Computed values

crystal & symmetry & theory & DOS near EF (about ±0.2 eV) [states/eV per atom] & mean Fermi velocity ⟨vF⟩ [10⁵ m/s] \\
\hline
NiGe & P63/mmc & r2SCAN meta-GGA & 0.460 & 7.143 \\